{"compound": "surface of amorphous Al2O3, initially clean, on which O atoms at an areal density of 0.9 nm⁻² have each been replaced with 2 Br", "system": "reaction O(surface) + 2 HBr(g) → 2 Br(surface) + H2O(g), 1.11 nm² slab cell", "method": "HSE06//r2SCAN+rVV10", "remark": "not checked against measurements; a rebuilt layer, which a real surface needn't reach; one patch of a glass that a learned potential made", "mean energy change of the reaction on going from zero to this coverage [eV]": -1.88}
{"compound": "Mo(211) + 16.5 S/nm² (adsorbed on the bare surface)", "system": "reaction 1/2 S2(g) → S(surface), 0.97 nm² slab cell", "method": "r2SCAN+rVV10", "remark": "this method missed its lab check; a rebuilt layer, which a real surface needn't reach; r2SCAN+rVV10's magnetism here may be an artefact", "mean energy change of the reaction on going from zero to this coverage [eV]": -2.58, "mean reaction energy between 12.4 nm⁻² and this coverage [eV]": -1.50}
{"compound": "Rh(100) + 7.0 Cl/nm² (adsorbed on the bare surface)", "system": "reaction HCl(g) → Cl(surface) + 1/2 H2(g), 1.15 nm² slab cell", "method": "rev-vdW-DF2//r2SCAN+rVV10", "remark": "r2SCAN+rVV10 missed its lab check; r2SCAN+rVV10's magnetism here may be an artefact", "mean energy change of the reaction on going from zero to this coverage [eV]": -1.26}
{"compound": "1.9 I/nm² adsorbed on the initially bare 4H-SiC (11-20) surface", "system": "reaction I(g) → I(surface), 1.07 nm² slab cell", "method": "HSE06//r2SCAN+rVV10", "remark": "r2SCAN+rVV10 missed its lab check on metals", "mean energy change of the reaction on going from zero to this coverage [eV]": -2.32}
{"compound": "H-covered GaAs(110) at a coverage of 3.0 H atoms/nm², starting from the clean surface", "system": "reaction H(g) → H(surface), 1.35 nm² slab cell", "method": "HSE06//r2SCAN+rVV10", "remark": "r2SCAN+rVV10 missed its lab check on metals", "mean energy change of the reaction on going from zero to this coverage [eV]": -2.36}
{"compound": "a-Si3N4 with F and NH (rearranged) in which 3.4 N per nm² have each become 3 F", "system": "reaction N(surface) + 3 HF(g) → 3 F(surface) + NH3(g), 1.16 nm² slab cell", "method": "HSE06//r2SCAN+rVV10", "remark": "not checked against measurements; a rebuilt layer, which a real surface needn't reach; its edge-sharing tetrahedra may be unusually reactive; one patch of a glass that a learned potential made", "mean reaction energy between 2.6 nm⁻² and this coverage [eV]": -2.78}
{"compound": "initially bare Ag(111), after adsorbing 1.2 Br per nm²", "system": "reaction 1/2 Br2(g) → Br(surface), 0.86 nm² cell", "method": "rev-vdW-DF2//r2SCAN+rVV10", "remark": "r2SCAN+rVV10 missed its lab check", "mean energy change of the reaction on going from zero to this coverage [eV]": -1.58}
{"compound": "I adsorbed on clean Si(100)-p(2×2) with tilted dimers, 6.8 atoms/nm²", "system": "reaction 1/2 I2(g) → I(surface), 1.18 nm² slab cell", "method": "RPA@PBEsol//r2SCAN+rVV10", "remark": "r2SCAN+rVV10 missed its lab check on metals", "mean energy change of the reaction on going from zero to this coverage [eV]": -1.83}
{"compound": "initially pristine NbN (100), with 1.3 N per nm² replaced by O", "system": "reaction N(surface) + 1/2 O2(g) → O(surface) + 1/2 N2(g), 0.78 nm² slab cell", "method": "rev-vdW-DF2//r2SCAN+rVV10", "remark": "not checked against measurements; a rebuilt layer, which a real surface needn't reach", "mean energy change of the reaction on going from zero to this coverage [eV]": -1.46}
{"compound": "AlN(10-10), with one NH2 on each top Al and one H on each top N, after adsorbing 8.6 HCl per nm²", "system": "reaction HCl(g) → HCl(surface, split or whole), 0.93 nm² cell", "method": "r2SCAN+rVV10", "remark": "not checked against measurements; a rebuilt layer, which a real surface needn't reach", "mean reaction energy between 6.5 nm⁻² and this coverage [eV]": -1.67}
{"compound": "initially bare hexagonal La2O3(0001), after adsorbing 5.8 HCl per nm²", "system": "reaction HCl(g) → HCl(surface, split or whole), 1.20 nm² cell", "method": "RPBE//r2SCAN+rVV10", "remark": "not checked against measurements; a rebuilt layer, which a real surface needn't reach", "mean energy change of the reaction on going from zero to this coverage [eV]": -1.42, "mean reaction energy between 3.3 nm⁻² and this coverage [eV]": -1.41}
{"compound": "initially clean rutile SnO2(110) with 4.7 adsorbed HBr molecules per nm²", "system": "reaction HBr(g) → HBr(surface, split or whole), 1.29 nm² slab cell", "method": "HSE06//r2SCAN+rVV10", "remark": "not checked against measurements; its electronic state is in doubt; sensitive to the slab's thickness", "mean energy change of the reaction on going from zero to this coverage [eV]": -1.77, "mean reaction energy between 3.1 nm⁻² and this coverage [eV]": -1.07}
{"compound": "originally unterminated anatase TiO2(001) in which 5.5 oxygen atoms per nm² have each been exchanged for 2 bromine", "system": "reaction O(surface) + 2 HBr(g) → 2 Br(surface) + H2O(g), 1.28 nm² slab cell", "method": "r2SCAN+rVV10", "remark": "not checked against measurements; a rebuilt layer, which a real surface needn't reach; the starting surface has a lower form", "mean energy change of the reaction on going from zero to this coverage [eV]": -1.21, "mean reaction energy between 3.1 nm⁻² and this coverage [eV]": -0.36}
{"compound": "Pd(100) + 3.3 Cl/nm² (adsorbed on the bare surface)", "system": "reaction 1/2 Cl2(g) → Cl(surface), 1.21 nm² slab cell", "method": "r2SCAN+rVV10", "remark": "this method missed its lab check; its electronic state is in doubt; r2SCAN+rVV10's magnetism here may be an artefact", "mean energy change of the reaction on going from zero to this coverage [eV]": -2.40, "mean reaction energy between 0.8 nm⁻² and this coverage [eV]": -2.40}
{"compound": "O-covered ZrN(100) at a coverage of 4.8 O atoms/nm², starting from the clean surface", "system": "reaction 1/2 O2(g) → O(surface), 0.84 nm² slab cell", "method": "r2SCAN+rVV10", "remark": "not checked against measurements; a rebuilt layer, which a real surface needn't reach", "mean energy change of the reaction on going from zero to this coverage [eV]": -4.31, "mean reaction energy between 2.4 nm⁻² and this coverage [eV]": -4.94}
{"compound": "fluorinated rutile GeO2(110) (5.6 terminal F/nm², 5.6 bridging F/nm²) after replacement of 0.9 O/nm² with 2 F each", "system": "reaction O(surface) + F2(g) → 2 F(surface) + 1/2 O2(g), 1.07 nm² slab cell", "method": "HSE06//r2SCAN+rVV10", "remark": "not checked against measurements; a rebuilt layer, which a real surface needn't reach; sensitive to the slab's thickness", "mean energy change of the reaction on going from zero to this coverage [eV]": -3.03}
{"compound": "initially bare Si0.5Ge0.5(100)-p(2×2) with buckled dimers after adsorption of 9.8 Cl per nm²", "system": "reaction Cl(g) → Cl(surface), 1.23 nm² slab cell", "method": "r2SCAN+rVV10", "remark": "this method missed its lab check on metals; a rebuilt layer, which a real surface needn't reach; one random arrangement of the alloy", "mean energy change of the reaction on going from zero to this coverage [eV]": -3.56}
{"compound": "α-cristobalite SiO2(101), reconstructed and bearing NH2, with 0.6 NH2 nm⁻² replaced by F", "system": "reaction NH2(surface) + HF(g) → F(surface) + NH3(g), 1.63 nm² slab cell", "method": "RPBE//r2SCAN+rVV10", "remark": "not checked against measurements; the surface is metastable, as it has a lower form", "mean energy change of the reaction on going from zero to this coverage [eV]": -0.89}
{"compound": "Ir(111) + 3.9 O/nm² (adsorbed on the bare surface)", "system": "reaction 1/2 O2(g) → O(surface), 0.76 nm² slab cell", "method": "r2SCAN+rVV10", "remark": "this method missed its lab check", "mean energy change of the reaction on going from zero to this coverage [eV]": -1.93, "mean reaction energy between 1.3 nm⁻² and this coverage [eV]": -1.89}
{"compound": "initially bare Si-Co-Si-trilayer-terminated CoSi2(111) after adsorption of 3.6 S per nm²", "system": "reaction S(g) → S(surface), 1.10 nm² slab cell", "method": "rev-vdW-DF2//r2SCAN+rVV10", "remark": "not checked against measurements; a rebuilt layer, which a real surface needn't reach", "mean energy change of the reaction on going from zero to this coverage [eV]": -4.39}
{"compound": "initially bare bixbyite In2O3(111), after adsorbing 6.8 HCl per nm²", "system": "reaction HCl(g) → HCl(surface, split or whole), 1.78 nm² cell", "method": "HSE06//r2SCAN+rVV10", "remark": "not checked against measurements; a rebuilt layer, which a real surface needn't reach", "mean energy change of the reaction on going from zero to this coverage [eV]": -1.44, "mean reaction energy between 5.1 nm⁻² and this coverage [eV]": -1.27}
{"compound": "hydroxylated MgO(111) surface (13.1 bridging OH per nm²) after substitution of 6.6 OH per nm² with Br", "system": "reaction OH(surface) + HBr(g) → Br(surface) + H2O(g), 0.92 nm² slab cell", "method": "HSE06//r2SCAN+rVV10", "remark": "not checked against measurements; a rebuilt layer, which a real surface needn't reach", "mean energy change of the reaction on going from zero to this coverage [eV]": 0.25, "mean reaction energy between 3.3 nm⁻² and this coverage [eV]": 0.60}
{"compound": "Ge(111):H, one H on each top Ge atom, after substituting Cl for 4.8 H per nm²", "system": "reaction H(surface) + HCl(g) → Cl(surface) + H2(g), 1.25 nm² slab cell", "method": "RPBE//r2SCAN+rVV10", "remark": "r2SCAN+rVV10 missed its lab check on metals", "mean energy change of the reaction on going from zero to this coverage [eV]": -0.46, "mean reaction energy between 2.4 nm⁻² and this coverage [eV]": -0.36}
{"compound": "WO3(001) (monoclinic, initially bare) after O → S substitution at 1.8 nm⁻²", "system": "reaction O(surface) + H2S(g) → S(surface) + H2O(g), 1.08 nm² slab cell", "method": "rev-vdW-DF2//r2SCAN+rVV10", "remark": "not checked against measurements", "mean energy change of the reaction on going from zero to this coverage [eV]": 0.09, "mean reaction energy between 0.9 nm⁻² and this coverage [eV]": 0.09}